DFT results

Sn₂RuLa₅ [Pbam] by r2SCAN+rVV10 -> density 6.84 g/cm3, ΔE vs. competing phases -34 meV per atom, cohesion energy 5.06 eV atom⁻¹, density of states at the Fermi level 0.86 per eV per atom
Cu₂Ca₂Li [Cmmm] by PBEsol -> density 3.10 g/cm3, ΔE vs. competing phases 23 meV per atom, density of states at the Fermi level 0.59 per eV per atom